Relaxed structures from a DFT study of Si on Ga's site at the P core of the Lomer edge dislocation in GaP (F-43m)

They can include metastable forms and reference structures, such as a clean host or a free molecule. Learned potentials proposed many of the starting structures, and made any amorphous part.

The defect in the dipole's cell (Ga279P280Si, charge +1), relaxed in r2SCAN:
560
Lattice="19.1433 -19.3605 -1.9294 19.1434 19.3605 1.9258 0 0 15.4207" pbc="T T T"
Ga 19.203 -17.284 0.007
P 21.208 -15.908 -0.002
P 17.484 -15.761 0.028
Ga 23.492 -11.804 -0.001
Ga 19.672 -11.741 0.005
Ga 15.928 -11.629 0.009
Ga 12.151 -11.494 0
P 25.487 -10.464 -0.002
P 21.603 -10.373 0
P 10.206 -10.255 -0.003
P 17.836 -10.306 0.002
P 14.079 -10.247 0.002
Ga 8.28 -6.415 -0.001
Ga 12.104 -6.409 -0.001
Ga 15.855 -6.302 -0.001
Ga 19.574 -6.214 -0.002
Ga 23.417 -6.223 -0.002
Ga 27.321 -6.166 -0.003
Ga 31.254 -6.14 -0.003
P 10.19 -5.158 -0.001
P 6.443 -5.025 -0.001
P 13.938 -5.018 -0.001
P 17.64 -4.834 -0.002
P 21.447 -4.827 -0.002
P 25.312 -4.793 -0.003
P 33.279 -4.765 -0.003
P 29.264 -4.693 -0.003
Ga 8.975 -1.19 -0.001
Ga 11.399 -1.185 -0.001
Ga 5.297 -0.792 0
Ga 15.077 -0.787 -0.002
Ga 1.421 -0.702 0.001
Ga 18.931 -0.715 -0.002
Ga 22.804 -0.694 -0.003
Ga 26.722 -0.624 -0.003
Si 30.776 -0.6 -0.003
Ga 35.787 -0.646 -0.003
Ga 27.871 2.36 1.822
P 29.465 3.978 1.843
P 18.786 -18.635 1.924
Ga 21.408 -14.543 1.931
P 23.413 -13.199 1.927
P 19.581 -13.097 1.941
Ga 10.197 -8.963 1.924
Ga 14.059 -8.955 1.93
Ga 17.821 -8.974 1.931
Ga 21.589 -8.991 1.93
Ga 25.464 -9.04 1.928
Ga 29.331 -9.047 1.926
P 8.262 -7.707 1.925
P 12.128 -7.7 1.926
P 15.937 -7.615 1.929
P 19.686 -7.576 1.928
P 23.517 -7.617 1.929
P 27.391 -7.586 1.93
Ga 10.186 -3.879 1.927
Ga 6.555 -3.717 1.927
Ga 13.818 -3.71 1.926
Ga 17.443 -3.479 1.926
Ga 21.252 -3.457 1.927
Ga 25.151 -3.412 1.936
Ga 29.171 -3.294 1.945
Ga 33.39 -3.32 1.866
P 8.429 -2.426 1.927
P 11.942 -2.426 1.926
P 4.893 -2.129 1.928
P 15.478 -2.123 1.926
P 19.263 -2.064 1.926
P 23.109 -2.047 1.929
P 27.053 -1.978 1.935
P 35.478 -1.994 1.919
P 31.254 -1.897 1.854
Ga 7.857 1.828 1.926
Ga 12.556 1.832 1.926
Ga 3.896 2.014 1.927
Ga 16.537 2.013 1.926
Ga 20.412 2.051 1.925
Ga 24.216 2.091 1.919
P 10.206 2.982 1.926
P 5.994 3.331 1.926
P 14.43 3.328 1.926
P 18.391 3.434 1.926
P 22.232 3.473 1.924
P 25.904 3.638 1.882
Ga 8.264 7.408 1.927
Ga 12.144 7.409 1.926
Ga 16.069 7.551 1.925
Ga 19.911 7.58 1.924
Ga 23.674 7.655 1.917
Ga 27.432 7.822 1.915
P 10.202 8.874 1.927
P 14.064 8.901 1.926
P 17.967 8.97 1.925
P 21.757 9.001 1.922
P 25.498 9.072 1.921
Ga 23.675 13.043 1.925
Ga 19.948 13.14 1.926
Ga 16.082 13.163 1.926
P 18.06 14.543 1.926
P 21.884 14.516 1.926
Ga 17.632 -14.439 1.966
P 15.886 -12.929 1.954
Ga 34.671 2.31 2.02
Ga 31.244 2.566 1.956
P 33.064 3.924 1.992
Ga 31.285 -6.129 3.848
P 33.284 -4.718 3.821
Ga 31.869 -0.568 3.825
P 34.05 0.83 3.818
Ga 21.995 4.836 3.849
Ga 25.721 5.011 3.806
Ga 29.396 5.275 3.784
P 23.775 6.31 3.831
P 27.467 6.506 3.82
P 31.272 6.578 3.85
Ga 21.736 10.348 3.848
Ga 25.492 10.373 3.847
Ga 18.225 15.93 3.844
Ga 19.172 -17.289 3.856
P 21.185 -15.914 3.853
P 17.375 -15.848 3.854
Ga 23.489 -11.805 3.856
Ga 19.668 -11.742 3.867
Ga 15.925 -11.619 3.875
Ga 12.127 -11.5 3.853
P 25.486 -10.465 3.856
P 21.6 -10.373 3.86
P 10.193 -10.255 3.852
P 14.063 -10.254 3.854
P 17.836 -10.301 3.864
Ga 8.279 -6.417 3.854
Ga 12.102 -6.41 3.854
Ga 15.854 -6.3 3.855
Ga 19.578 -6.209 3.854
Ga 23.423 -6.221 3.86
Ga 27.336 -6.16 3.864
P 10.188 -5.159 3.854
P 6.443 -5.026 3.854
P 13.936 -5.018 3.854
P 17.641 -4.833 3.854
P 21.454 -4.825 3.855
P 25.323 -4.795 3.863
P 29.294 -4.693 3.869
Ga 8.982 -1.19 3.855
Ga 11.405 -1.186 3.854
Ga 5.314 -0.793 3.856
Ga 15.081 -0.786 3.854
Ga 1.463 -0.71 3.857
Ga 18.939 -0.713 3.853
Ga 22.826 -0.68 3.855
Ga 26.772 -0.605 3.857
Ga 35.858 -0.637 3.856
P 7.415 0.515 3.854
P 12.98 0.515 3.854
P 3.513 0.668 3.854
P 16.891 0.666 3.854
P 20.772 0.707 3.855
P 24.665 0.764 3.857
P 28.283 1.245 3.856
P 30.513 1.315 3.856
Ga 10.207 4.447 3.854
Ga 6.153 4.713 3.856
Ga 14.268 4.711 3.853
Ga 18.173 4.802 3.852
Ga 33.09 5.194 3.92
P 8.248 5.966 3.855
P 12.169 5.966 3.854
P 16.159 6.155 3.853
P 20.032 6.211 3.851
Ga 14.06 10.333 3.852
Ga 17.952 10.364 3.851
P 23.61 11.721 3.85
P 12.117 11.791 3.854
P 16.008 11.758 3.851
P 19.864 11.764 3.85
Ga 22.066 15.876 3.852
P 20.239 17.303 3.852
P 18.786 -18.64 5.781
Ga 17.587 -14.488 5.781
Ga 21.395 -14.547 5.78
P 23.403 -13.203 5.78
P 19.547 -13.126 5.78
P 15.847 -12.968 5.781
Ga 10.188 -8.965 5.782
Ga 14.049 -8.959 5.781
Ga 17.826 -8.959 5.782
Ga 21.594 -8.986 5.783
Ga 25.471 -9.038 5.785
P 8.257 -7.708 5.782
P 12.121 -7.701 5.781
P 15.93 -7.617 5.781
P 19.692 -7.568 5.782
P 23.524 -7.615 5.785
P 27.401 -7.583 5.788
Ga 10.194 -3.88 5.782
Ga 6.566 -3.719 5.782
Ga 13.824 -3.71 5.781
Ga 17.453 -3.476 5.781
Ga 21.272 -3.451 5.781
Ga 25.202 -3.386 5.782
Ga 33.467 -3.36 5.776
Ga 29.313 -3.239 5.779
P 8.438 -2.428 5.782
P 11.948 -2.425 5.782
P 4.908 -2.131 5.783
P 15.485 -2.124 5.781
P 19.275 -2.062 5.781
P 23.135 -2.039 5.782
P 35.546 -2.018 5.774
P 27.136 -1.945 5.786
P 31.535 -1.93 5.763
Ga 7.854 1.83 5.782
Ga 12.553 1.832 5.782
Ga 3.884 2.014 5.783
Ga 16.529 2.013 5.781
Ga 20.392 2.054 5.781
Ga 24.18 2.103 5.78
Ga 34.533 2.138 5.777
Ga 27.721 2.552 5.77
Ga 31.024 2.595 5.797
P 10.204 2.982 5.782
P 5.986 3.33 5.782
P 14.425 3.329 5.782
P 18.378 3.438 5.782
P 22.201 3.482 5.781
P 25.777 3.742 5.773
P 32.961 3.799 5.788
P 29.357 4.113 5.771
Ga 8.264 7.408 5.783
Ga 12.145 7.411 5.782
Ga 16.067 7.553 5.78
Ga 19.907 7.582 5.778
Ga 23.673 7.651 5.763
Ga 27.43 7.807 5.755
P 10.203 8.875 5.784
P 14.064 8.904 5.781
P 17.965 8.973 5.779
P 21.757 8.999 5.772
P 25.499 9.064 5.767
Ga 23.678 13.037 5.78
Ga 19.95 13.14 5.775
Ga 16.074 13.186 5.76
P 18.065 14.55 5.772
P 21.888 14.514 5.78
Ga 19.172 -17.29 7.706
P 21.185 -15.915 7.707
P 17.375 -15.848 7.708
Ga 23.489 -11.808 7.706
Ga 19.666 -11.744 7.695
Ga 15.925 -11.619 7.688
Ga 12.127 -11.5 7.71
P 25.486 -10.469 7.707
P 21.599 -10.377 7.702
P 10.192 -10.254 7.711
P 14.063 -10.254 7.709
P 17.835 -10.302 7.698
Ga 8.283 -6.418 7.71
Ga 12.105 -6.41 7.709
Ga 15.858 -6.3 7.707
Ga 19.585 -6.207 7.709
Ga 23.437 -6.211 7.708
Ga 27.362 -6.139 7.707
Ga 31.313 -6.127 7.707
P 10.192 -5.159 7.709
P 6.448 -5.028 7.71
P 13.94 -5.018 7.708
P 17.646 -4.833 7.708
P 21.463 -4.821 7.709
P 25.344 -4.78 7.708
P 33.335 -4.76 7.707
P 29.339 -4.664 7.707
Ga 8.985 -1.19 7.71
Ga 11.407 -1.187 7.71
Ga 5.317 -0.792 7.71
Ga 15.082 -0.787 7.709
Ga 1.466 -0.711 7.71
Ga 18.939 -0.714 7.709
Ga 22.825 -0.676 7.708
Ga 35.87 -0.657 7.707
Ga 26.776 -0.584 7.708
Ga 31.925 -0.569 7.707
P 7.416 0.515 7.71
P 12.981 0.515 7.709
P 3.514 0.667 7.71
P 16.891 0.667 7.708
P 20.769 0.709 7.708
P 24.658 0.772 7.708
P 34.048 0.801 7.707
P 28.247 1.278 7.708
P 30.484 1.294 7.708
Ga 10.205 4.447 7.71
Ga 6.148 4.712 7.71
Ga 14.265 4.713 7.709
Ga 18.165 4.806 7.709
Ga 21.979 4.843 7.709
Ga 25.672 5.066 7.708
Ga 33.056 5.121 7.708
Ga 29.357 5.361 7.708
P 8.245 5.964 7.71
P 12.167 5.967 7.71
P 16.154 6.159 7.709
P 20.018 6.219 7.71
P 23.735 6.344 7.709
P 27.422 6.555 7.708
P 31.28 6.578 7.707
Ga 10.2 10.319 7.71
Ga 14.068 10.339 7.707
Ga 21.742 10.341 7.706
Ga 17.951 10.373 7.701
Ga 25.499 10.354 7.707
P 23.619 11.71 7.706
P 12.131 11.799 7.708
P 16.011 11.772 7.696
P 19.87 11.763 7.705
Ga 18.263 15.919 7.708
Ga 22.086 15.872 7.708
P 20.267 17.297 7.708
P 18.786 -18.636 9.637
Ga 21.408 -14.544 9.631
Ga 17.631 -14.44 9.596
P 23.412 -13.201 9.634
P 19.58 -13.099 9.621
P 15.886 -12.929 9.609
Ga 10.198 -8.964 9.639
Ga 14.06 -8.955 9.633
Ga 17.823 -8.974 9.631
Ga 21.591 -8.992 9.629
Ga 25.47 -9.039 9.63
Ga 29.343 -9.041 9.634
P 8.263 -7.707 9.639
P 12.129 -7.7 9.637
P 15.938 -7.615 9.634
P 19.688 -7.577 9.632
P 23.521 -7.619 9.629
P 27.401 -7.584 9.627
Ga 10.194 -3.88 9.637
Ga 6.565 -3.719 9.636
Ga 13.825 -3.71 9.636
Ga 17.452 -3.478 9.636
Ga 21.272 -3.452 9.636
Ga 25.201 -3.387 9.634
Ga 33.466 -3.36 9.638
Ga 29.312 -3.239 9.636
P 8.438 -2.428 9.636
P 11.949 -2.426 9.637
P 4.907 -2.13 9.637
P 15.485 -2.124 9.636
P 19.275 -2.063 9.636
P 23.135 -2.039 9.634
P 35.546 -2.018 9.64
P 27.136 -1.945 9.629
Ga 7.854 1.83 9.637
Ga 12.553 1.832 9.637
Ga 3.884 2.014 9.637
Ga 16.529 2.013 9.636
Ga 20.391 2.054 9.636
Ga 24.18 2.103 9.637
Ga 34.533 2.138 9.637
Ga 27.721 2.552 9.646
Ga 31.023 2.595 9.62
P 10.204 2.982 9.637
P 5.986 3.329 9.637
P 14.425 3.329 9.637
P 18.377 3.438 9.636
P 22.201 3.482 9.636
P 25.777 3.742 9.643
P 32.961 3.799 9.627
P 29.357 4.113 9.645
Ga 8.266 7.409 9.636
Ga 12.148 7.413 9.637
Ga 16.068 7.557 9.637
Ga 19.903 7.589 9.638
P 10.206 8.876 9.637
P 14.066 8.908 9.637
P 17.961 8.985 9.637
P 21.755 9.003 9.644
P 25.498 9.066 9.648
Ga 23.684 13.034 9.634
Ga 19.961 13.135 9.635
Ga 16.099 13.162 9.636
P 18.083 14.539 9.636
P 21.898 14.51 9.635
P 31.535 -1.93 9.652
Ga 23.672 7.653 9.653
Ga 27.429 7.808 9.66
P 17.484 -15.762 11.535
P 29.293 -4.693 11.546
Ga 33.09 5.194 11.495
Ga 19.203 -17.285 11.555
P 21.208 -15.909 11.563
Ga 23.493 -11.805 11.56
Ga 19.672 -11.742 11.556
Ga 15.928 -11.629 11.553
Ga 12.151 -11.494 11.563
P 25.488 -10.465 11.559
P 21.603 -10.374 11.559
P 10.206 -10.255 11.567
P 17.837 -10.306 11.559
P 14.079 -10.247 11.561
Ga 8.281 -6.415 11.566
Ga 12.106 -6.409 11.564
Ga 15.857 -6.302 11.563
Ga 19.577 -6.215 11.561
Ga 23.422 -6.223 11.555
Ga 27.335 -6.16 11.551
Ga 31.285 -6.129 11.567
P 10.192 -5.158 11.565
P 6.444 -5.025 11.565
P 13.94 -5.018 11.564
P 17.642 -4.834 11.563
P 21.452 -4.828 11.56
P 25.321 -4.797 11.551
P 33.283 -4.717 11.593
Ga 8.983 -1.19 11.563
Ga 11.405 -1.186 11.564
Ga 5.314 -0.792 11.564
Ga 15.081 -0.787 11.563
Ga 1.462 -0.711 11.563
Ga 18.939 -0.714 11.563
Ga 22.826 -0.68 11.561
Ga 26.773 -0.605 11.559
Ga 31.869 -0.568 11.589
Ga 35.858 -0.638 11.558
P 7.415 0.515 11.565
P 12.981 0.515 11.564
P 3.512 0.668 11.566
P 16.891 0.666 11.563
P 20.772 0.706 11.561
P 24.665 0.764 11.56
P 34.05 0.829 11.595
P 28.283 1.246 11.56
P 30.513 1.315 11.56
Ga 10.208 4.447 11.564
Ga 6.154 4.712 11.563
Ga 14.269 4.713 11.564
Ga 18.173 4.804 11.565
Ga 21.994 4.839 11.567
Ga 25.721 5.012 11.61
Ga 29.396 5.275 11.632
P 8.249 5.965 11.564
P 12.17 5.967 11.564
P 16.159 6.158 11.564
P 20.03 6.215 11.564
P 23.774 6.311 11.585
P 27.467 6.507 11.595
P 31.271 6.578 11.565
Ga 14.068 10.339 11.567
Ga 17.95 10.374 11.572
Ga 21.736 10.352 11.57
Ga 25.492 10.374 11.569
P 23.612 11.722 11.567
P 12.131 11.799 11.566
P 16.009 11.772 11.577
P 19.865 11.77 11.57
Ga 18.263 15.919 11.564
Ga 22.086 15.872 11.562
P 20.267 17.297 11.563
Ga 34.671 2.309 13.394
P 33.064 3.924 13.423
P 18.73 -18.611 13.492
Ga 21.416 -14.542 13.491
Ga 17.638 -14.436 13.491
P 23.417 -13.197 13.49
P 19.588 -13.096 13.491
P 15.886 -12.936 13.492
Ga 10.201 -8.961 13.492
Ga 14.062 -8.957 13.492
Ga 17.822 -8.976 13.491
Ga 21.59 -8.991 13.489
Ga 25.465 -9.04 13.487
Ga 29.331 -9.047 13.489
P 8.264 -7.706 13.492
P 12.132 -7.699 13.492
P 15.939 -7.615 13.491
P 19.686 -7.577 13.49
P 23.518 -7.617 13.488
P 27.391 -7.586 13.485
Ga 10.187 -3.879 13.492
Ga 6.556 -3.716 13.492
Ga 13.819 -3.71 13.492
Ga 17.444 -3.479 13.491
Ga 21.252 -3.459 13.488
Ga 25.15 -3.413 13.478
Ga 29.171 -3.295 13.469
Ga 33.389 -3.32 13.549
P 8.43 -2.426 13.491
P 11.943 -2.425 13.493
P 4.894 -2.129 13.492
P 15.479 -2.124 13.491
P 19.264 -2.064 13.491
P 23.108 -2.048 13.486
P 27.053 -1.978 13.48
P 35.477 -1.993 13.496
Ga 7.857 1.828 13.493
Ga 12.556 1.832 13.491
Ga 3.896 2.013 13.493
Ga 16.538 2.013 13.49
Ga 20.412 2.052 13.491
Ga 24.216 2.092 13.497
Ga 31.244 2.567 13.46
P 10.206 2.981 13.492
P 5.994 3.33 13.492
P 14.43 3.328 13.491
P 18.391 3.435 13.491
P 22.232 3.474 13.491
P 25.905 3.638 13.534
Ga 8.266 7.409 13.49
Ga 12.147 7.41 13.492
Ga 16.069 7.553 13.493
Ga 19.911 7.582 13.493
Ga 23.674 7.655 13.499
Ga 27.432 7.822 13.501
P 10.204 8.875 13.49
P 14.065 8.903 13.492
P 17.968 8.972 13.493
P 21.757 9.002 13.495
P 25.498 9.073 13.495
Ga 23.676 13.044 13.493
Ga 19.947 13.145 13.498
Ga 16.073 13.187 13.513
P 21.886 14.518 13.494
P 18.063 14.553 13.501
P 31.253 -1.897 13.56
Ga 27.871 2.359 13.595
P 29.465 3.978 13.572
P 7.405 0.515 15.42
P 12.977 0.515 15.419
P 3.49 0.671 15.421
P 16.887 0.666 15.418
P 20.764 0.702 15.418
P 24.639 0.738 15.418
P 28.55 0.836 15.419
P 34.182 1.159 15.418
P 31.95 1.288 15.418
Ga 10.209 4.447 15.419
Ga 6.157 4.713 15.42
Ga 14.271 4.711 15.419
Ga 18.178 4.801 15.419
Ga 22.003 4.834 15.418
Ga 25.72 5.013 15.418
Ga 33.102 5.161 15.418
Ga 29.407 5.333 15.418
P 8.25 5.966 15.419
P 12.171 5.965 15.419
P 16.162 6.154 15.419
P 20.037 6.209 15.418
P 23.778 6.312 15.418
P 27.46 6.52 15.418
P 31.305 6.587 15.418
Ga 14.06 10.333 15.421
Ga 17.952 10.365 15.421
Ga 21.737 10.35 15.419
Ga 25.493 10.376 15.418
P 23.611 11.723 15.419
P 12.117 11.791 15.419
P 16.008 11.758 15.422
P 19.864 11.765 15.421
Ga 18.224 15.932 15.43
Ga 22.065 15.879 15.421
P 20.238 17.305 15.421
